Computed values

r2SCAN+rVV10 run on amorphous Si2N2O with 1.7 NH2, 3.4 OH and 3.4 NH per nm², etch step (*O)Si(OH)3 + H2O(g) + H2O(g) → *OH + H2O(g) + Si(OH)4(g) (H2O breaking the last Si-O back bond, with a second H2O as the proton's relay; once the site has reacted with 2 H2O), at the Si that starts bonded to O at 1.62, O at 1.63, O at 1.63 and O at 1.68 Å, whose 1.68 Å bond breaks, 1.18 nm² cell (remark: its edge-sharing tetrahedra may be unusually reactive; one patch of a glass that a learned potential made; one site of one small amorphous model; the surface is metastable, as it has a lower form) finished: zero-point vibrational energy (ZPVE) correction to the reaction energy, with reactants and products at infinite separation = -0.03 eV